{"compound": "Y2Cu17", "space_group": "R-3m", "method": "DFT-r2SCAN", "bulk modulus B [GPa]": 133}
{"compound": "minrecordite CaZn(CO3)2", "method": "DFT-r2SCAN", "formation energy per atom [eV atom⁻¹]": -2.0}
{"compound": "Mg2ZnO3", "space_group": "P-3m1", "system": "bands: hse06, direction: fastest, kelvin: 300, field: 300, length: 50, screening: 0.1625", "method": "ensemble Monte Carlo (on r2SCAN's valleys corrected by HSE06, with an input set by hand)", "remark": "with an input chosen by hand", "electron vd,max [10⁷ cm/s]": 2.35, "electric field to reach 90% of the maximum electron drift velocity [kV/cm]": 390, "electron drift velocity under an applied field of 300 kV/cm [10⁷ cm/s]": 1.84, "electron ⟨E⟩ at 300 kV/cm [eV]": 0.116, "electron ⟨v⟩ over the first 50 nm travelled at F = 300 kV/cm [10⁷ cm/s]": 1.77, "MC-simulated electron mobility μn along the applied field [cm2/V·s]": 280}
{"compound": "Ag2CdSnSe2S2", "space_group": "C2", "method": "DFT-r2SCAN", "volume [Å^3/atom]": 26}